1. Mo(110) with no preadsorbed species, band of the symmetric C-H stretch of CH3 bonded to C (one mode per cell) at the reacting site after the step Pt(MeCp)Me3 → Pt(MeCp)Me2* + Me*, 1.1 nm² cell: r²SCAN+rVV10 (remark: such values missed their lab check in r2SCAN+rVV10; other bonds also changed, which the equation doesn't show; the product may have lower forms) harm. freq. 2967 cm⁻¹, Morse-corrected vibrational frequency 2833 cm⁻¹, harmonic vibrational frequency upon H-to-D isotopic substitution 2136 cm⁻¹
2. Ta(110) with no preadsorbed species, band of the skeletal bend at CH bonded to two C and two Ta (mixed with the skeletal bend at Ta bonded to two C and 10 Ta; the higher in wavenumber of 2 such; one mode per cell) at the reacting site after the step RuCp2 → Ru(C5H5)* + C5H5*, 1.2 nm² cell: PBEsol (remark: such values missed their lab check in r2SCAN+rVV10; the product may have lower forms) harm. freq. 662 cm⁻¹
3. (-111) facet of monoclinic HfO2 hydroxylated to 2.3 terminal and 2.3 bridging OH sites per nm², band of the antisymmetric N-C stretch of CH3 bonded to N (one mode per cell) at the reacting site after the step O-H* + SiMe2(NMe2)2 → O-SiMe2(NMe2)* + HNMe2, 1.3 nm² cell: rev-vdW-DF2 (remark: such values missed their lab check in r2SCAN+rVV10; the product may have lower forms) harm. freq. 1008 cm⁻¹
4. zinc-blende GaAs, magnesium–lithium complex (Mg_Ga–Li_i), charge 0, C2v symmetry, local vibrational mode: the 5th highest of 6, shared by the defect's Mg and Li: r2SCAN harm. freq. 322 cm⁻¹, harmonic vibrational wavenumber after ⁷Li → ⁶Li substitution of the defect Li atom 325 cm⁻¹, harmonic frequency with ²⁶Mg replacing ²⁴Mg at the defect's Mg site 314 cm⁻¹
5. cubic Y2O3 [Ia-3, No. 206], aluminum–nitrogen complex (AlY–NO), charge +4, C1 symmetry, local vibrational mode: the 5th highest of 6, mainly a stretch of O-Al: r2SCAN (remark: its lab check passed, but had no case like this) harm. freq. 719 cm⁻¹
6. H-terminated Si(100)-(2×1) (one H per dimer atom), band of the antisymmetric C-H stretch of CH3 bonded to N (mixed with the antisymmetric C-H stretch of CH3 bonded to C; the higher in wavenumber of 2 such; 2 modes per cell) at the reacting site after the step Si-H* + Mo(NtBu)2(NMe2)2 → Si-Mo(NtBu)2(NMe2)* + HNMe2, 1.2 nm² cell: PBEsol (remark: the product may have lower forms) intensity-weighted mean harmonic frequency 3047 cm⁻¹
7. β-Si3N4(10-10) with 4.5 NH2/nm² and 4.5 NH/nm², band of the antisymmetric deformation of CH3 bonded to Si (6 modes per cell) at the reacting site after the step N-H* + SiMe3(NMe2) → N-SiMe3* + HNMe2, 1.3 nm² cell: rev-vdW-DF2 (remark: such values missed their lab check in r2SCAN+rVV10; the product may have lower forms) intensity-weighted mean harmonic frequency 1416 cm⁻¹
8. Ir(111) with no preadsorbed species, band of the twist of NH2 bonded to two Ir (the lower in wavenumber of 2 such; one mode per cell) at the reacting site after the step N2H4 → NH2* + NH2* (N2H4 dissociates at its N-N bond), 1.0 nm² cell: r²SCAN+rVV10 (remark: such values missed their lab check in r2SCAN+rVV10; the product may have lower forms) harm. freq. 781 cm⁻¹, harmonic vibrational frequency upon H-to-D isotopic substitution 552 cm⁻¹
9. α-cristobalite SiO2(101) with 4.9 single silanols per nm², band of the antisymmetric Ti-Cl stretch of Cl bonded to Ti (mixed with the bend of OH bonded to Hf and Ti; Hf-O stretch of OH bonded to Hf and Ti; the higher in wavenumber of 2 such; one mode per cell) at the reacting site after the step Hf-O-H* + TiCl4 → Hf-O-TiCl3* + HCl (earlier: HfCl4 binds at O-H and loses Cl as HCl, then H2O replaces the grafted group's Cl with OH, releasing HCl (three times)), 1.6 nm² cell: PBEsol (remark: such values missed their lab check in r2SCAN+rVV10; the product may have lower forms) harm. freq. 490 cm⁻¹
10. 4H-SiC, silicon–silicon complex (SiC–SiC), 4H polytype, charge +2, Cs symmetry, local vibrational mode: the 3rd highest of 3, in a phonon gap: HSE06 at r²SCAN's lattice (remark: its lab check passed, but had no case like this) harm. freq. 655 cm⁻¹
11. (OH + H)/AlN(10-10) at full coverage (one OH atop each surface Al, one H atop each surface N), band of the symmetric N-C stretch of CH3 bonded to N (mixed with the rock of CH3 bonded to N; 3 modes per cell) at the reacting site after the step O-H* + Hf(NMe2)4 → O-Hf(NMe2)3* + HNMe2, 0.9 nm² cell: r²SCAN+rVV10 (remark: noisy force constants; the product may have lower forms) intensity-weighted mean harmonic frequency 969 cm⁻¹, harmonic vibrational frequency upon H-to-D isotopic substitution 832 cm⁻¹
12. 2H-MoS2, tantalum–hydrogen complex (Ta_Mo–H_i), 2H polytype, at the measured lattice, charge 0, C2v symmetry, local vibrational mode: the 2nd highest of 4: HSE06 harm. freq. 1545 cm⁻¹
13. α-SnO [P4/nmm], interstitial H, charge +1, C1 but nearly Cs symmetry, local vibrational mode: the 3rd highest of 3, a bend or wag of H across its bond to O: r2SCAN (remark: the structure may be metastable in r2SCAN) harm. freq. 802 cm⁻¹, harmonic vibrational frequency of the deuterated defect (H → D) 592 cm⁻¹, harmonic vibrational frequency with ¹⁸O substituted for ¹⁶O at an O site 0.99 Å from the defect H atom 800 cm⁻¹
14. O/Ru(0001) at θ = 1/4 ML, hcp hollow sites, (2×2), band of the antisymmetric Ru-C stretch of CH bonded to two C and Ru (the lower in wavenumber of 2 such; 3 modes per cell) at the reacting site after the step RuCp2 → C10H9Ru* + H* (RuCp2 dissociates at a C-H bond of a ring), 1.0 nm² cell: rev-vdW-DF2 (remark: such values missed their lab check in r2SCAN+rVV10; the product may have lower forms) intensity-weighted mean harmonic frequency 396 cm⁻¹
15. corundum (Al2O3), oxygen–oxygen complex (O_i–O_i), charge +2, C1 symmetry, local vibrational mode: the highest of 2, mainly a stretch of O-O: r2SCAN (remark: its lab check passed, but had no case like this) harm. freq. 1153 cm⁻¹, harmonic frequency with ¹⁸O replacing ¹⁶O at both O sites of the defect 1122 cm⁻¹, harmonic vibrational frequency with one ¹⁶O atom 1.34 Å from the defect's O replaced by ¹⁸O 1121 cm⁻¹
16. bare surface of amorphous InGaZnO4, band of the rock of CH3 bonded to Al (mixed with the rock of CH3 bonded to Ga; the highest in wavenumber of 4 such; one mode per cell) at the reacting site before the step AlMe2* → AlMe* + Me* (earlier: AlMe3 monomer dissociates at its bond to Me), 1.2 nm² cell: rev-vdW-DF2 (remark: such values missed their lab check in r2SCAN+rVV10; one small patch, and a learned potential made the glass) harm. freq. 713 cm⁻¹
17. zinc-blende GaSb, vacancy–hydrogen complex (Va_Sb–H_i), charge 0, Cs symmetry, local vibrational mode: the 3rd highest of 3, a bend or wag of H across its bond to Ga: r2SCAN harm. freq. 477 cm⁻¹, harmonic vibrational frequency (64-site supercell, single k-point) 484 cm⁻¹, harmonic vibrational frequency of the deuterated defect (H → D) 342 cm⁻¹
18. Si0.5Ge0.5(100) decorated with OH on each dimer's Si atom and H on its Ge atom, zigzag along the row, band of the Ge-H stretch of GeH bonded to Ge and two Si (one mode per cell) at the reacting site after the step O-H* + MoO2Cl2 → O-MoO2Cl* + HCl, 1.2 nm² cell: rev-vdW-DF2 (remark: one random arrangement of the alloy; the product may have lower forms) harm. freq. 2018 cm⁻¹
19. hydroxylated m-ZrO2(-111) surface at a bridging OH coverage of 4.5 nm⁻², band of the Hf-O stretch of O bonded to Hf and Zr (one mode per cell) at the reacting site before the step O-H* + O-HfCl3* → (O)2HfCl2* + HCl (earlier: HfCl4 binds at O-H and loses Cl as HCl), 1.3 nm² cell: PBEsol (remark: such values missed their lab check in r2SCAN+rVV10) harm. freq. 722 cm⁻¹
20. clean (2 × 1) Ge(001) surface, band of the antisymmetric P-H stretch of PH2 bonded to Ge (one mode per cell) at the reacting site after the step PH3(g) → PH2* + H* (at the two atoms of one dimer (bare Ge and bare Ge)), 2.6 nm² cell: PBEsol (remark: the product may have lower forms) harm. freq. 2286 cm⁻¹
21. C [Fd-3m], S on C's site next to interstitial H, charge 0, Cs symmetry, local vibrational mode: the highest of 3, mainly a stretch of S-H: RPBE at r²SCAN's lattice harm. freq. 3045 cm⁻¹
22. wurtzite GaN, manganese–beryllium complex (Mn_Ga–Be_i), charge +1, Cs symmetry, local vibrational mode: the highest of 7: PBEsol at r²SCAN's lattice harm. freq. 860 cm⁻¹
23. hydroxylated MgO(111), with 13.1 bridging OH per nm², band of the symmetric Hf-N stretch of N bonded to two C and Hf (one mode per cell) at the reacting site after the step O-H* + Hf(NMe2)4 → O-Hf(NMe2)3* + HNMe2, 0.9 nm² cell: rev-vdW-DF2 (remark: such values missed their lab check in r2SCAN+rVV10; the product may have lower forms; less sure, as it couples to atoms that were held) harm. freq. 502 cm⁻¹
24. Al(111) with no preadsorbed species, band of the symmetric Al-N stretch of N bonded to two Al and two C (mixed with the motion of the slab's own bonds; one mode per cell) at the reacting site after the step SiMe3* → SiMe2* + Me* (earlier: SiMe3(NMe2) dissociates at its bond to NMe2), 1.1 nm² cell: r²SCAN+rVV10 (remark: such values missed their lab check in r2SCAN+rVV10; the product may have lower forms) harm. freq. 349 cm⁻¹, harmonic vibrational frequency upon H-to-D isotopic substitution 317 cm⁻¹